Calculated properties

Within r²SCAN+U, Cs2Pu3O14Se2 in P-1 is found to have a calculated E_gap of 1.6 eV.
Within DFT (r2SCAN), Pd4La3Ge2Si2 in Immm is found to have a bulk modulus B_0 of 105 GPa.
MoCdTlF6 in P-31c was studied in r²SCAN+U, where its E above hull equals 41 meV per atom, its density ρ equals 5.18 g cm⁻³ and its formation energy with SOC equals -2.460 eV per atom.
SnGaAg2 in P2_1/m was studied in DFT (r2SCAN), where its reflectance at 450 nm equals 71 %, its reflectance at 550 nm equals 74 %, its reflectance at 633 nm equals 76 % and its reflectance at 650 nm equals 76 %.
Within DFT (r2SCAN), RhHg2KF8 in P2/m is found to have a number of electrons in occupied 2p states per F atom of 5.6 and a centre of gravity of the occupied F 2p states with respect to the top of the valence band of -4.07 eV.
MoCaBaF7 in P2_1/c was studied in r²SCAN+U shifted to the HSE06 gap, where its refractive index n at 32° from [100] (λ = 589 nm) equals 1.58, its real part of the refractive index for E ∥ b at 589 nm equals 1.59 and its n(589 nm) at 33° from c equals 1.60.
Within DFT (r2SCAN), Zn9Ni3Y in C2/m (remark: metallic, and in good metals electrons carry most of the heat) is found to have a B/G of 2.28, a longitudinal sound velocity of 4.88 km/s, a v_t of 2.57 km/s, a mean sound speed of 2.87 km/s, a Debye temperature of 354 K and a minimal lattice thermal conductivity (k_min) of 0.96 W/(m·K).
GdMnCl6 in C2 was studied in r²SCAN+U+rVV10, where its average Bader charge of Gd equals 2.10 e, its average Bader charge of Mn equals 1.61 e and its average Bader charge of Cl equals -0.62 e.
Within DFT (r2SCAN), ScGa2Al3 in C2/c is found to have an average Bader charge of Sc of 1.36 e, an average Bader charge of Ga of -1.07 e and an average Bader charge of Al of 0.26 e.
Within DFT (r2SCAN), Ir2TaZr in Pmma is found to have a L* (CIELAB colour) of 78, a color coordinate a* of 1, a CIELAB b* of 2 and a C*_ab of 2.
Ga2(HPO3)3·4H2O in P2_1 was studied in hybrid DFT (HSE06), where its calculated E_g^dir equals 7.44 eV and its calculated E_g^SOC equals 7.44 eV.
Within r²SCAN shifted to the HSE06 gap, GaLaTeO6 in P-31c is found to have a long-wavelength refractive index of 1.87, an electronic part of the relative permittivity (ε_el) of 3.48, a refractive index at 589 nm of 1.89, a double refraction at long wavelengths of 0.008, a birefringence at 589 nm of 0.008 and an Abbe's number of 48.